{"formula": "WMnIr2", "sg": "No. 123", "xc": "r2SCAN", "ρ_calc [g/cc]": 18.03, "formation energy ΔE_cp relative to the most competing phases [meV/atom]": 5, "E_coh [eV per atom]": 6.74, "N(E_F) [per eV per atom]": 0.49}